Calculated properties

* Ru(chd)(CO)3 adsorbed on Ru(10-15) precovered with 11.8 H per nm², 1.69 nm² cell, chd: 1,3-cyclohexadiene: RPBE//rev-vdW-DF2 (remark: the same calculation in rev-vdW-DF2 missed its lab check on clean surfaces; an adsorbed state may be short-lived; it may split as it lands; it binds differently on the clean surface) change in E$_{ads}$ with respect to the pristine surface (positive = less strongly bound) 2.56 eV
* AlN(0001), with three F for every four top Al atoms, etch step *AlF + HCl(g) → *AlF-Cl + H (on 1 N), where Cl is shared with Al (HCl splitting its H-Cl bond), at a site with one Al that starts bonded to F at 1.67, N at 1.91, N at 1.93 and N at 1.93 Å, 1.00 nm² cell: r2SCAN+rVV10 (remark: the polar slab has an unscreened field) change in zero-point energy upon adsorption, before reaction 0.09 eV
* amorphous In-Ga mixed oxide with a molar In-to-Ga ratio of 1:1, In atom (bonded to 5 O at 2.07 to 2.28 Å), quenched sample no. 8, free of defects: HSE06 on r2SCAN geometries (remark: such values missed their lab check, which had only other elements; a learned potential made the glass) C_Q(¹¹⁵In) 349 MHz
* hydroxylated wurtzite ZnO(0001) surface with 5.6 OH per nm² in bridge sites, C atom (bonded to 2 H and C, and to Zn of the surface) of intact adsorbed C2H4, surface coverage 0.92 nm⁻²: r2SCAN on r2SCAN+rVV10 geometries (remark: the slab has an unscreened polarization field; a bond of the surface opens) ground-state q$_{Bader}$(C) -0.26 e, Bader atomic charge q(C) in the core-hole final state, hole charge counted -1.12 e, Bader electrons gained by the adsorbate upon core-hole creation (overestimates the charge transfer) 0.43
* perovskite-type LaLuO$_3$, epitaxial (110) film, in-plane biaxial strain of -2%, orthorhombic Pnma: GGA-PBEsol (remark: not checked against measurements) lowest optical phonon frequency ω(Γ) for the 20-atom cell with no LO-TO correction 77 cm⁻¹, highest optical phonon frequency at q = 0 (20-atom cell, no non-analytical correction) 648 cm⁻¹
* baddeleyite-type HfO$_2$, Mg$_{\mathrm{Hf}}$-Li$_{\mathrm{i}}$, charge 0, spin 1/2, about C1 symmetry, nucleus: O with 1 Li at 2.18 Å, 2 Hf at 2.18 to 2.25 Å and 1 Mg at 2.26 Å, with the most spin: PBEsol on HSE06 geometries (remark: this charge is never the stable one) isotropic ¹⁷O HFCC -19.3 MHz, anisotropic ¹⁷O hyperfine coupling constant b (A∥ = a + 2b) -78.2 MHz, electric quadrupole interaction constant eQV_zz/h of O-17 -8.55 MHz, spin density integrated over the atom's Voronoi cell 0.533 electrons
* the gas-phase ligand exchange YCl3 + AlH(CH3)2 → YHCl2 + Al(CH3)2Cl: ωB97X-D3(BJ) d(Y-Cl) for the reacting bond of reactant 1 2.43 Å, Mayer bond order (MBO) of the reactive Y–Cl bond in the first reactant 1.02, first reactant's Hirshfeld charge on yttrium 0.87 e, reacting Al-H bond distance in reactant 2 1.59 Å, second-reactant Mayer bond order for the Al–H bond that undergoes reaction 0.94, Hirshfeld charge at the Al center of the second reactant 0.55 e
* a Si dangling bond (backed by two Ge and one O) near the interface of HfO2/SiO2 on Si0.75Ge0.25(001) strained to Si, 0.4 Å into the Si0.75Ge0.25 from interface 4, the lower (001) face of Si0.75Ge0.25 against SiO2, total charge 0, reaction: Si• + HF → Si-F + H: RPBE (remark: one path at one site in one model; the released atom ends up bonded, not free; an end point may not be fully relaxed; more than one step, with one saddle converged; not checked against measurements) apparent reaction barrier measured from the isolated neutral dangling bond and gaseous HF 0.88 eV
* interstitial O in amorphous InGaZnO4 (cooled at 3 K/ps), at a site where it rests at charge 0 as a peroxide ion, with O bonded to Zn at 2.08 Å, Ga at 2.20 Å, Zn at 2.21 Å, and O bonded to Ga at 1.93 Å, In at 2.20 Å: HSE (remark: a learned potential made the glass; not checked against measurements, and a related check on crystals missed; a single hole may be bound too weakly; one site in one model; includes a lasting rearrangement of the glass) charge-state transition level (2-/-) under the CBM 1.39 eV, charge-state transition level (2-/-) referenced to the VBM 1.10 eV
* Pt_Ni defect at a site 3.4 Å under the (100) surface of ferromagnetically ordered Ni: RPBE on rescaled rev-vdW-DF2 geometries (remark: the same calculation in rev-vdW-DF2 missed its lab check on pure metals) formation energy of substitutional Pt on the Ni site, referenced to solid Pt and ferromagnetic solid Ni -0.22 eV, E$_{segr}$ from a like site at 5.2 Å depth to this site (negative if exothermic) -0.01 eV
* Si(111) with an on-top H monolayer (one per top Si) in which I replaces H at an areal density of 0.9 nm⁻², recoil ejection of I from the surface, outermost I atom with 1 I-Si bond to the surface, 4.247 eV recoil along the outward surface normal, 1.15 nm² cell, 0 K, single trajectory: r2SCAN molecular dynamics potential energy change at 20.59 fs 0.60 eV, potential energy change at 44.79 fs 1.47 eV, potential energy change at 73.39 fs 2.42 eV, potential energy change at 108.59 fs 3.24 eV, potential energy change at 156.99 fs 3.26 eV
* HfF4(-111), reaction Hf* + 4 F* + 2 HCl(g) → Hf vacancy + HfF2Cl2(g) + 2 HF(g) at a top Hf atom (originally bonded to 6 F), 1.78 nm² cell: rev-vdW-DF2//r2SCAN+rVV10 (remark: r2SCAN+rVV10 missed its lab check on which materials etch) ΔE$_{rxn}$ per atom removed (overall reaction) 2.77 eV
* C vacancy near the interface of nitrided SiO$_2$ on the polar faces of 4H-SiC, 1.3 Å into the 4H-SiC from interface 1, the Si face, (0001), of 4H-SiC against nitrided SiO2, at a site bonded to 4 Si: HISS (remark: one site in one model; shallow levels aren't counted; the defect moves or rebonds away from this site) equilibrium charge state for E$_F$ = E$_{VBM}$ of 4H-SiC 2 e, stable defect charge in the n-type limit (E$_F$ = E$_{CBM}$) of 4H-SiC -2 e
* zinc-blende ZnS, diffusion of interstitial B, path: the lowest for long-range travel, charge -1: HSE (remark: a rival form or path lies close; not checked against measurements) activation volume for migration (positive when the barrier increases with pressure) -1.1 Å3, strain derivative of the migration barrier for biaxial strain in the (001) plane (tensile positive), minimum over orientations -82 meV/%, maximum ∂E$_m$/∂ε$_{biax}$ over orientations, (001) plane, tensile strain positive 115 meV/%, minimum strain derivative of the migration barrier over orientations, uniaxial stress along [110] (tensile strain positive) -76 meV/%, max. dE_m/dε over orientations (uniaxial stress ∥ [110], tensile ε > 0) 78 meV/%
* α-cristobalite SiO2(101) with 4.9 NH2 per nm², etch step (*O)2Si(OH)2 + H2O(g) + H2O(g) → (*O)Si(OH)3 + *OH + H2O(g) (H2O breaking the Si-O back bond, with a second H2O as the proton's relay; once the site has reacted with 1 H2O), 1.63 nm² cell: r2SCAN+rVV10 (remark: the surface is metastable, as it has a lower form; charges from the smooth valence density) AIM atomic charge of the reacting Si at the TS geometry 3.24 e
* HfZrO4 (Pc), Si on Hf's site next to a vacancy of O, polar orthorhombic phase, Hf and Zr in alternate (001) planes, charge 0, at a 3-fold site of O, C1 symmetry, atom: the defect's Si, with 3 O and 1 Hf as neighbours: r²SCAN (remark: the structure may be metastable in r2SCAN) Einstein frequency along the stiffest axis (all other atoms fixed) 512 cm⁻¹, Einstein wavenumber along the intermediate principal axis (all other atoms fixed) 488 cm⁻¹, Einstein-oscillator wavenumber ν̃_E for one atom vibrating along its axis of smallest force constant in an otherwise rigid lattice 336 cm⁻¹
* interstitial H in amorphous In-Si oxide (In:Si = 5:1), 155-atom sample no. 1: HSE06 + transition-state theory with r2SCAN prefactors (remark: a learned potential made the glass; the activation energy is too high, to judge by measurements on In-Ga-Zn oxides) activation energy for defect diffusion (charge +1, 100–400 °C) 1.08 eV, log10 D$_0$ (cm²/s), q = +1, 100–400 °C -2.1
* gas-phase protolysis Pt(CH3O)(CH3)(cod) + CH3OH → Pt(CH3O)2(cod) + CH4, cod: 1,5-cyclooctadiene: r2SCAN-D4//ωB97X-D3(BJ) (remark: the same calculation in ωB97M-V missed its lab check on activation energies) ΔH‡ (298 K, singlet path, vs. separated reactants) 137.4 kJ mol⁻¹
* hexagonal La$_2$O$_3$ (No. 164), Al$_{\mathrm{La}}$-Y$_{\mathrm{La}}$, charge -1, spin 1/2, about Cs symmetry, nucleus: La with 7 O at 2.37 to 2.82 Å, 5.21 Å from the atom with the most spin: PBEsol on HSE06 geometries spin density integrated over the atom's Voronoi cell 0.065 electrons
* NO bound to hydroxylated bixbyite-phase In$_2$O$_3$(111), areal density of bridging OH 3.4/nm², undissociated, 0.56 molecules/nm²: r2SCAN+rVV10 net QTAIM charge of the adsorbate -0.06 e, adsorbate-induced shift of the vacuum level 0.00 eV, absolute value of the Hirshfeld magnetic moment on the adsorbate 0.91 μB
* dissociation of adsorbed HCOOH into adsorbed CHOH and O on CH$_2$CHCH$_2$-precovered Mo(321) (2.7 CH$_2$CHCH$_2$ per nm²), simulation cell of 1.11 nm² in the surface plane: harmonic transition-state theory on RPBE//rev-vdW-DF2 log10 of the rate constant of the forward reaction in s⁻¹ at 200 °C 10.6, log10 of the rate constant of the forward reaction in s⁻¹ at 300 °C 11.0, log10 of the rate constant of the forward reaction in s⁻¹ at 400 °C 11.3, log10 of the reverse reaction rate per site in s⁻¹ at unit coverages and 300 °C 2.7
* cadmium sulfide (CdS) (No. 186), wurtzite, (0001)[2-1-10] shear, all other stress components relaxed: r²SCAN strain energy at 21% shear strain 47.5 meV per atom, strain energy at 24.5% shear strain 62.4 meV per atom, strain energy at 28% shear strain 78.0 meV per atom, strain energy at 29.8% shear strain 85.9 meV per atom, strain energy at 31.5% shear strain 93.5 meV per atom
* amorphous Ga-Zn oxide (Ga:Zn = 1:5), Ga atom (bonded to 5 O; to 4 O without the defect; 3.74 Å from the defect) at an O vacancy with one H 2.8 Å away (charge -1; as H on metal; the missing O was bonded to 1 Ga and 2 Zn; the metals nearest to the vacant site are Zn at 1.5 Å, Ga at 1.6 Å, Zn at 1.9 Å, Zn at 3.2 Å and Zn at 3.5 Å): r²SCAN (remark: such values missed their lab check; a learned potential made the glass; metals trap two of the electrons, and in HSE06 such forms are almost never as stable as charge +1; the sign means little, as η is near 1) quadrupole interaction constant C_Q of the ⁷¹Ga nucleus -7.7 MHz, EFG asymmetry parameter η 0.91
* beta-Ga$_2$O$_3$, Li$_{\mathrm{Ga}}$-H$_{\mathrm{i}}$, charge +1, spin 1, on the Ga site with 4 O at a mean 1.84 Å, about Cs symmetry, nucleus: Ga with 4 O at 1.82 to 1.85 Å, 3.25 Å from the atom with the most spin: r2SCAN on HSE06 geometries (remark: the isotropic part lacks core polarization; in a test radical the isotropic part was over 25% off the all-electron value) ⁶⁹Ga isotropic hyperfine coupling -27.2 MHz, dipolar hyperfine coupling T(⁶⁹Ga) (A∥ = A$_{iso}$ + 2T) 0.59 MHz
* amorphous Ga-Zn mixed oxide with a molar Ga-to-Zn ratio of 5:1, O atom (neighbours Ga at 1.87 Å (which has 5 O), Zn at 1.90 Å (3 O), Ga at 1.92 Å (6 O)), non-defective cell, melt-quench realization 4, spectrum broadened by 1 eV, photon energies calibrated using the experimental ZnO peak: r2SCAN with a full core hole (remark: not checked against measurements; a learned potential made the glass) O K-edge XANES peak height (absolute cross section, peak 1 of 3) 1.12 Mb, σ$_{abs}$ at O K-edge peak 2 of 3 0.70 Mb, O K-edge absorption cross section at the 3rd of 3 peaks 0.83 Mb
* the gas-phase dissociative electron attachment e⁻ + Ti(GeH3)(NMe2)3 → Ti(NMe2)3 + GeH3⁻: B2GP-PLYP-D3(BJ)//ωB97X-D3(BJ) (remark: not checked against measurements) thermochemical reaction threshold ΔE(0 K) 1.31 eV
* SiH$_3$N(CH$_3$)$_2$/TaSi$_2$(10-12) (Si termination, N(CH$_3$)$_2$ precoverage 3.9 nm⁻²), simulation cell of 1.53 nm² in the surface plane: rev-vdW-DF2 (remark: this method missed its lab check on clean surfaces; an adsorbed state may be short-lived; it may split as it lands) adsorption energy (negative values indicate binding) -0.37 eV
* the gas-phase dissociative ionization e⁻ + BH2(SMe) → BH2 + SMe⁺ (rearranged) + 2 e⁻: B2GP-PLYP-D3(BJ)//ωB97X-D3(BJ) (remark: not checked against measurements) thermochemical reaction threshold ΔE(0 K) 12.58 eV
* a-In–Ga–Zn–O with cation ratio In:Ga:Zn = 1:2:1, O atom (bonded to 1 Ga and 3 Zn; 3.15 Å from the defect) at an O vacancy (charge +2; the missing O was bonded to 2 Ga and 1 Zn; nearest metals Ga at 1.9 Å, Zn at 2.3 Å, Ga at 2.6 Å, Zn at 3.2 Å and Zn at 3.2 Å): HSE06 on r2SCAN geometries (remark: such values missed their lab check; a learned potential made the glass; the sign means little, as η is near 1) ¹⁷O quadrupolar coupling constant C_Q -2.69 MHz
* magnesium oxide (MgO), Os$_{\mathrm{Mg}}$, M$_{tot}$ = 3 μ_B at q = +3, M$_{tot}$ = 2 μ_B at q = +2: r²SCAN (remark: such energies were too low in their lab check) vertical transition energy for radiative electron capture, initial charge state +3 3.80 eV, E$_{opt}$ (vertical), hole photoionization to the valence band from charge +3 1.89 eV
* homogeneous gas reaction in which AlHF$_2$ and BH$_3$ swap ligands to yield AlH$_2$F and BH$_2$F: ωB97X-D3(BJ) distance between the newly bonded Al and H atoms in the first product 1.58 Å, MBO(Al–H) for the new bond in the first product 0.96, q_Al (Hirshfeld, product 1) 0.61 e, length of the newly formed B–F bond in the second product 1.32 Å, Mayer bond order (MBO) of the newly formed B–F bond in the second product 1.21, Hirshfeld partial charge q(B) in the second product 0.26 e
* the reaction IrF6* + B* → IrF5* + BF* on Ir(211) precovered with 3.7 B per nm², 1.09 nm² cell: r2SCAN+rVV10//rev-vdW-DF2 (remark: the same calculation in rev-vdW-DF2 missed its lab check on clean surfaces' barriers; the barrier may be too high, as the path starts above the reactants' lowest state) transition-state energy relative to the separately adsorbed reactants 0.78 eV